Computed values

Calculations on PtPdSi2 [P21/m] with optB88-vdW yield a volume per atom of 15.5 Å³ per atom.

With PBEsol+D3(BJ), we obtain for BaPb2 [P-3m1] a volume per atom of 34.5 Å³ per atom.

With GGA-PBEsol, we obtain for tetragonal CuPd2Fe [I4/mmm] (parallel spin alignment) a volume per atom of 13.2 Å³ per atom.

With GGA-PBEsol, we obtain for NaBrF2 [R-3m] a volume per atom of 18.2 Å³ per atom.

With TPSS, we obtain for rhombohedral HfAg2TeO6 [R3] a volume per atom of 14.1 Å³ per atom.

Calculations on triclinic TaGaO4 [P1] with r²SCAN yield a volume per atom of 12.7 Å³ per atom.

Calculations on rhombohedral Sc2CoO [R-3m] with GGA-PBEsol yield a volume per atom of 13.2 Å³ per atom.

Calculations on monoclinic AgLaSrSe3 [C2/m] ((010) biaxial strain, ε = -0.75%) with GGA-PBEsol yield a volume per atom of 26.7 Å³ per atom.